DFT results

Calculations on hydrolytic cleavage of the indium–phosphorus bond of the InP model compound In(OH)<sub>2</sub>(H<sub>2</sub>O)-PH<sub>2</sub> by H2O in an aqueous medium (hydrolysis in pure water, 4 additional explicit water molecules) with ωB97M-V/C-PCM//B3LYP-D4 (remark: this method missed its lab check; rough, as its top isn't a saddle; the metal has fewer neighbors than in many solids, so may react far more easily than its film; the metal may hold too few waters; ωB97M-V's barriers on metals are below measured ones) yield a ΔG‡ at 25 °C (maximum rise in G from the reactants or any prior minimum) of 136.4 kJ mol⁻¹ and a common logarithm of the transition-state theory (TST) rate per bond per second in pure water at 25 °C of -11.1. Calculations on an ordered monolayer of the phosphonic acid C12H11O3P (R-PO(OH)2 → RPO3H* + ½ H2, R = biphenyl-4-yl) on bare Ru(0001) substrate with rev-vdW-DF2 (remark: this kind of calculation missed its lab check) yield a most stable coverage by energy per molecule (among 3.17, 3.97 and 4.54) of 3.97 molecules/nm². With ωB97X-D3(BJ), we obtain for gaseous B(tBu)Cl2⁺ (doublet, cation of: (tert-butyl)dichloroborane) a zero point energy (ZPE) of 3.439 eV. With ωB97X-D3(BJ), we obtain for gaseous Pd(CO)4 (name: tetracarbonylpalladium) a Pd–C distance (center to ligand) of 2.026 angstrom, a smallest C–Pd–C valence angle of 109 degrees and a largest C–Pd–C bond angle of 110 degrees. Calculations on a surface Al atom (bonded to 3 O, and to C of the adsorbate; 0.4 Å above the adsorbate-free surface's top heavy atom; one of 3 alike) beside intact adsorbed AlMe3 on pristine α-Al<sub>2</sub>O<sub>3</sub>(0001) (surface coverage 0.73 nm⁻²) with PBEsol ΔSCF on r2SCAN+rVV10 geometries (remark: its lab check passed, but had no case like this; its calibration, in a metal, may not carry over; at best metastable, as a reacted form is lower) yield an Al 2p3/2 BE (vs. E<sub>vac</sub> of the adsorbate-free surface, one-point calibration to experiment) of 78.77 eV. With r2SCAN-D4//ωB97X-D3(BJ), we obtain for the gas-phase dissociation AlH3(PH3) → AlH3 + PH3 (remark: not checked against measurements) a 0 K bond dissociation energy of 0.65 eV. Calculations on the reaction O-[C4H12NSi]* + Ru(EtCp)(NC4H4) → O-Ru(NC4H4)* + [C4H12NSi]EtCp (Ru(EtCp)(NC4H4) = (ethylcyclopentadienyl)(pyrrolyl)ruthenium) at a full inhibitor layer of bis(dimethylamino)dimethylsilane (bound by SiMe2(NMe2)2 + H* → SiC4H12N* + C2H7N; 2.1 per nm²) on amorphous SiO2 with 4.1 OH per nm² (1.45 nm² cell) with rev-vdW-DF2//r2SCAN+rVV10 (remark: not checked against measurements; a higher saddle may lie on the way; from a constrained structure, not a true saddle; one patch of a glass that a learned potential made; the slab has a lower form) yield a transition-state energy relative to the separated reactants of 3.01 eV and an energy barrier with respect to the adsorbed state of 3.63 eV. Calculations on an O atom (bonded to 1 In, 1 Ga and 1 Zn; 2.90 Å from the defect) at an O vacancy holding one H (charge +1; as H on metal; the missing O was bonded to 2 In, 1 Ga and 1 Zn; nearest metals Ga at 2.0 Å, In at 2.0 Å, In at 2.5 Å, Zn at 2.8 Å and Zn at 3.5 Å) in amorphous InGaZnO4 of low density (4.75 g/cm³) with r2SCAN meta-GGA (remark: not checked against measurements; a learned potential made the glass; without the cell's charged background, about 0.2 eV higher per unit of positive charge; with the core hole its sign may differ) yield an O 1s BE shift (initial state only) vs. mean O BE of the defect-free film of 0.36 eV and a ΔE<sub>B</sub>(O 1s, initial state) with respect to the same site in the defect-free cell of 0.15 eV. Calculations on In<sub>Si</sub> in diamond cubic Si (charge 0, spin 1/2, about Cs symmetry, nucleus: Si with 4 Si at 2.35 to 2.36 Å, 6.14 Å from the atom with the most spin, mean of 2 alike) with HSE06 hybrid DFT (remark: the cell is far too small for this state; the isotropic part lacks core polarization) yield an isotropic ²⁹Si hyperfine parameter A<sub>iso</sub> of -2.12 MHz and a ²⁹Si anisotropic hyperfine parameter b (with A∥ = a + 2b) of -3.46 MHz. Calculations on an O atom (bonded to 1 In and 3 Zn at 1.97 to 2.11 Å) in a-InZnO (In:Zn = 1:5) (quenched sample no. 2, free of defects) with LAK on r2SCAN geometries (remark: such values missed their lab check; a learned potential made the glass) yield a ¹⁷O quadrupolar coupling constant C_Q of 1.90 MHz. Calculations on perovskite-type SrTiO<sub>3</sub> in which yttrium replaces 4 of the strontium atoms and aluminum replaces 4 of the titanium atoms in 8 formula units (single stress-free SQS cell, P1, axes a<sub>pc</sub> ≤ b<sub>pc</sub> ≤ c<sub>pc</sub>) with DFT-LDA (remark: the same calculation in PBEsol on the r2SCAN+rVV10 structure missed its lab check) yield an ion-clamped dielectric constant in the a direction of 5.13, a clamped-ion permittivity along the b axis of 5.15 and an optical permittivity ε<sub>∞</sub> along c of 5.06. Calculations on the bond-breaking step MoCl<sub>5</sub>* → MoCl<sub>4</sub>* + chlorine adatom on molybdenum (110) with a preadsorbed CH<sub>3</sub> density of 7.1 nm⁻² (in-plane cell area 1.12 nm²) with harmonic transition-state theory on rev-vdW-DF2 (remark: this method missed its lab check on clean surfaces' barriers; the layer rearranges into a higher form than its reference, and a lower one may exist; may be too fast, as any rise to the separated fragments isn't counted) yield a log10(k<sub>f</sub>/s⁻¹) at 200 °C of 8.0, a log10(k<sub>f</sub>/s⁻¹) at 300 °C of 8.8, a log10(k<sub>f</sub>/s⁻¹) at 400 °C of 9.4 and a log10 of the reactive sticking probability at 300 °C, assuming no blocking by the layer of 0.0.